S on Si sites at the (211) twin boundary in C11b MoSi2, one solute atom per 0.85 nm² | r2SCAN (remark: not checked against measurements) | segregation energy at the most stable site, relative to a substitutional site in bulk MoSi2 (negative = favorable segregation) -1.20 eV